At the TASK on r²SCAN+rVV10 geometries level, HfS2 (P-3m1) with V on 11.1% of the Hf sites (1.7×10²¹ cm⁻³) (bulk layered crystal, periodic array of neutral dopants, at the undoped r2SCAN+rVV10 lattice, no spin-orbit coupling) (remark: not checked against measurements) shows a calculated doped-minus-undoped band gap difference using the host-like band edges of -0.041 eV. According to r2SCAN, amorphous In-Zn-O with In:Zn = 1:1 (defectless) (remark: such values missed their lab check, which had only other elements; a learned potential made the glass) has a mean absolute ¹¹⁵In quadrupolar coupling constant C_Q averaged over 7 quenched samples of 199 MHz, a site-averaged absolute QCC (C_Q) of In-115, minimum among 7 quenched structures of 178 MHz, a ¹¹⁵In NMR quadrupolar coupling C_Q (mean absolute value, maximum over 7 melt-quench models) of 206 MHz and a 1σ spread of the average magnitude of the ¹¹⁵In nuclear quadrupole coupling constant (C_Q) over 7 quenched structures of 10 MHz.